CH3CHCH2N(CH3)CH3* → CH3CHCHN(CH3)CH3* + H* on Ni/Si-terminated NiSi(111) | optB88-vdW//rev-vdW-DF2 (remark: the same calculation in rev-vdW-DF2 missed its lab check; the barrier may be too low, as DFT didn't follow the whole path) | activation barrier relative to the adsorbed reactant 1.26 eV
splitting of an adsorbed N2H4 molecule into 2 NH2 adspecies on Mo(111) | rev-vdW-DF2 (remark: this method missed its lab check) | activation barrier relative to the adsorbed reactant 0.26 eV | apparent activation energy relative to the gas-phase reactant -1.22 eV